First-principles data

| Formula | Space group | Case | Functional | Remark | Result |
|---|---|---|---|---|---|
| TaMo7W | Imm2, #44 | - | DFT (PBEsol) | - | density of states within about 0.4 eV of the Fermi level 0.526 states/eV per atom; energy of mixing from TaW8 and TaMo8 in the I4/mmm structure -4.807 meV/atom |
| LaRuCoB2 | I-4m2, #119 | B_Ru[0] center, 25-atom supercell | r2SCAN-L | - | density of states within about 0.4 eV of the Fermi level 0.532 states/eV per atom |
| Cu2Fe3Al3 | Immm, #71 | - | DFT (r2SCAN) | doubtful: it relaxed to a cell whose proportions differ from the given one's by over 8% | density of states within about 0.4 eV of the Fermi level 0.475 states/eV per atom; spin polarisation near the Fermi level -15.17 %; largest spin moment on one atom 2.419 μB |
| ZrIrSn | P-62c, #190 | Mn_Ir center (10-fold site), substituted fraction x = 1/12 | r2SCAN+rVV10 | - | density of states within about 0.4 eV of the Fermi level 0.382 states/eV per atom |